Simulation summary

At the HSEsol level, the (001) surface plane of Cs₂Po₅ (space group No. 12) (5.3 Å thick layer) (remark: doubtful: it includes the strain energy of another functional's geometry) shows a surface energy of 0.2 J/m².